Calculated properties

r2SCAN gives a (100)-oriented surface of Fe7SnN2 [P4/mmm, no. 123] (outermost layer Fe4N2, subsurface Fe3Sn and, on the other side, outermost layer Fe3Sn, subsurface Fe4N2) an average surface energy of 1.34 J/m^2 and a mean tensile surface stress τ (in-plane average) of 1.7 N/m. HSE06 predicts that substitutional silicon on the yttrium site paired with hydrogen at an interstitial site in cubic Y2O3 [Ia-3, no. 206] (remark: shallow levels aren't counted) has a q_max (most positive stable charge) of 2 e. HSE06 predicts that a (102)-oriented surface of Zn3BeSe4 [I-42m, no. 121] (outermost layer Se, subsurface Zn3BeSe2, from the bulk band edges) has an ionization potential of 6.34 eV. r2SCAN gives a neutral Cr vacancy in K2CrO4 [Pnma] (Cr-rich) a formation energy of 10.24 eV. HSE06 predicts that Cu on Al's site in Cu2Al2Te3S [C2] has an E(−1/−2) - E_VBM of 0.82 eV and an E_CBM - E(−1/−2) of 1.24 eV. r2SCAN+rVV10 with HSE06 band edges predicts that a selenium vacancy defect in BaAgScSe3 [P2_1/m, no. 11] (Wyckoff position 2e at (0.73, 0.25, 0.95)) (remark: further charges may be stable) has an E(+2/0) - E_VBM of 0.26 eV and an E_CBM - E(+2/0) of 1.15 eV. HSE06 predicts that the (001) surface of La6OsI10 [P-1] (ending in I over I and I, from the bulk band edges) has an ionization potential of 4.27 eV. r2SCAN predicts that a (11-20)-oriented surface of Ge3(PO4)F3 [R3, no. 146] (outermost layer F, subsurface Ge, from the bulk band edges) has an ionization potential of 7.58 eV. r2SCAN with HSE06 band edges predicts that an aluminum vacancy defect in InAl3P4 [P-43m, no. 215] has an E(−2/−3) - E_VBM of 1.70 eV and an E_CBM - E(−2/−3) of 0.71 eV. r2SCAN+rVV10 predicts that a (100)-oriented surface of Te [C2/m, no. 12] (outermost layer a half layer of Te, subsurface Te and Te) has a tensile surface stress τ averaged over in-plane directions of 0.6 N/m. HSE06 gives substitutional niobium on the tungsten site in Rb2WO4 [C2/m, no. 12] (remark: further charges may be stable) an E(+1/−1) - E_VBM of 2.00 eV and an E_CBM - E(+1/−1) of 4.18 eV. r2SCAN+rVV10 predicts that a (101)-oriented surface of KSn(C2O4)F [P2_1/c, no. 14] (outermost layer 2 O (out of 3 O), subsurface SnC, C, O (out of 3 O) and OF, from the bulk band edges) has an ionization potential of 6.09 eV.